First-principles data

| Formula | Symmetry | System | Method | Remark | Result |
|---|---|---|---|---|---|
| initially unpassivated aluminum (111) surface with fluorine adsorbed to an areal density of 10.9 atoms/nm² | - | reaction F(g) → F(surface), 0.83 nm² cell | r2SCAN+rVV10 | this method missed its lab check; a rebuilt layer, which a real surface needn't reach | avg. reaction energy, zero to current coverage -5.52 eV |
| surface reaction Ta(NH2)Cl4(ads) → Ta(HCl)(NH)Cl3(ads) on N-terminated ε-TaN(10-11) | - | - | harmonic transition-state theory on rev-vdW-DF2 | this method missed its lab check on barriers; the barrier may be far too high, as the path may not begin at the reactant's lowest pose | log10(k_−1/s⁻¹), reverse step, T = 300 °C 9.4 |
| Zr2Al | #140 | averaged over orientations, single crystal with fully diffuse surfaces | r2SCAN + a Boltzmann size-effect model | not checked against measurements; its bulk resistivity comes from a calculation that missed its lab check | electrical resistivity as a 5 nm thin film at 295 K 58.9 micro-ohm cm; electrical resistivity as a 10 nm thin film at 295 K 51.8 micro-ohm cm; electrical resistivity as a 20 nm thin film at 295 K 48.4 micro-ohm cm; electrical resistivity as a 50 nm thin film at 295 K 46.6 micro-ohm cm |
| single Ir adatom at a square-microfacet (A-type) step on the Rh(111) surface | - | - | transition-state theory on PBEsol | the same calculation in r2SCAN+rVV10 missed its lab check on barriers; the adatom is metastable, as it's lower once it enters or rearranges the surface | per-path rate constant for hopping along the foot of the step at 25 °C 0.00028 s⁻¹; per-path rate constant for hopping along the foot of the step at 100 °C 0.48 s⁻¹; per-path rate constant for hopping along the foot of the step at 250 °C 2300 s⁻¹; per-path rate constant for hopping along the foot of the step at 400 °C 260000 s⁻¹ |